DFT results

When a Ga atom (bonded to 4 O at 1.80 to 1.87 Å) in a-InGaZnO4 at a low density of 5.24 g/cm³ (non-defective cell, melt-quench realization 3) is calculated with r²SCAN with semicore states (remark: such values missed their lab check; a learned potential made the glass), the nuclear quadrupole coupling constant C_Q of ⁷¹Ga is -16.2 MHz.